First-principles data

Crystal; Symmetry; System; Method; Length of lattice vector a [angstrom]; Unit-cell parameter b [angstrom]; c [angstrom]; Mean distance between the dopant and its 3 nearest neighbours [angstrom]; Relative change in volume per atom [%]
Sr2AuGe3; Fmmm; Pb substituting for Ge (site 2 of 2), 1 in 12; DFT-r2SCAN; 8.749; 9.320; 15.14; 2.693; 2.730